DFT results

Q: What does r2SCAN give for SrRhSn3 [I4mm]?
A: The ε1 at 633 nm is -0.01 and the optical dielectric constant (imaginary part, 633 nm) is 15.

Q: What does r2SCAN+rVV10 give for C3H7N3O3S [P21/c]?
A: The nearest-neighbour bond length d(H–N) is 1.04 angstrom, the nearest-neighbour bond length d(C–H) is 1.08 angstrom, the nearest-neighbour bond length d(C–N) is 1.31 angstrom and the nearest-neighbour bond length d(O–S) is 1.46 angstrom.

Q: What does r2SCAN give for CaNi2Al9 [P6/mmm]?
A: The volume-normalized absorption cross section of a small nanosphere in water (400–700 nm) is 9.2 μm²/μm³ and the volume-normalized absorption cross section of a small nanosphere in water (700–1350 nm) is 3.9 μm²/μm³.

Task: estimate the r2SCAN result for Mg6AgIn [P-6m2].
Answer: average Mg Bader charge 1.26 e, average Ag Bader charge -3.95 e and average In Bader charge -3.60 e

Q: What does r2SCAN give for Pr3Pd6Sb5 [Pmmn]?
A: The Drude plasma energy ħΩ_p is 3.03 eV, the root mean square (RMS) electron velocity on the Fermi surface is 4.27 ×10⁵ m/s, the electrical resistivity times electron MFP is 25.0 ×10⁻¹⁶ Ω m², the min. plasma freq. is 2.46 eV, the largest principal plasma frequency is 3.88 eV and the resistivity–mean free path product along the best axis is 16.3 ×10⁻¹⁶ Ω m².

Q: What does r2SCAN+rVV10 give for AlPTe4 [P-42c]?
A: The E_f is -0.13 eV per atom.

Q: What does r2SCAN give for TiNbSi2As2 [P4mm]?
A: The C11 is 278 GPa, the C12 is 92.9 GPa, the C13 is 71.7 GPa, the C33 is 304 GPa, the C44 is 85.2 GPa and the C66 is 145 GPa.

Task: estimate the r2SCAN result for SrAg3Ni4O12 [Im-3].
Answer: average spin moment ms per Ni site including the moments it induces 0.75 μB